DFT results

crystal	space group	functional	result
Hf2CrRh	P4/mmm	MACE-MPA-0 (machine-learned potential)	elastic modulus C44 58.05 GPa; Poisson's ratio (Voigt–Reuss–Hill average) 0.307; polycrystalline longitudinal sound velocity 4.347 km s⁻¹; speed of sound (shear waves, polycrystal) 2.292 km s⁻¹; Debye temperature from elastic constants 296.9 K
NiAs-type MgTe	-	DFT (r2SCAN)	elastic modulus C44 19.66 GPa; Poisson's ratio (Voigt–Reuss–Hill average) 0.293; polycrystalline longitudinal sound velocity 4.146 km s⁻¹; speed of sound (shear waves, polycrystal) 2.244 km s⁻¹; Debye temperature from elastic constants 250.6 K
SnS2	P42/nmc	rVV10	elastic modulus C44 12.76 GPa; Poisson's ratio (Voigt–Reuss–Hill average) 0.305
tetragonal InIr₈	I4/mmm	MACE-MPA-0 (machine-learned potential)	elastic modulus C44 170.1 GPa; Poisson's ratio (Voigt–Reuss–Hill average) 0.307; polycrystalline longitudinal sound velocity 5.069 km s⁻¹; speed of sound (shear waves, polycrystal) 2.673 km s⁻¹; Debye temperature from elastic constants 361.6 K
mu-phase Ni₆Ta₇	-	EAM (force field)	elastic modulus C44 21.84 GPa; Poisson's ratio (Voigt–Reuss–Hill average) 0.375; polycrystalline longitudinal sound velocity 3.747 km s⁻¹; speed of sound (shear waves, polycrystal) 1.676 km s⁻¹; Debye temperature from elastic constants 232.2 K
BaSr3Pd	I4mm	PET-OMAD-S (machine-learned potential)	elastic modulus C44 7.71 GPa; Poisson's ratio (Voigt–Reuss–Hill average) 0.218; polycrystalline longitudinal sound velocity 2.702 km s⁻¹; speed of sound (shear waves, polycrystal) 1.622 km s⁻¹; Debye temperature from elastic constants 150.1 K
tetragonal HgCd₂MgSe₄	I-42m	SevenNet-l3i5 (machine-learned potential)	elastic modulus C44 19.96 GPa; Poisson's ratio (Voigt–Reuss–Hill average) 0.352
hexagonal GaNi₂Y	P6₃/mmc	MACE-MPA-0 (machine-learned potential)	elastic modulus C44 42.94 GPa; Poisson's ratio (Voigt–Reuss–Hill average) 0.276; polycrystalline longitudinal sound velocity 4.612 km s⁻¹; speed of sound (shear waves, polycrystal) 2.567 km s⁻¹; Debye temperature from elastic constants 333.1 K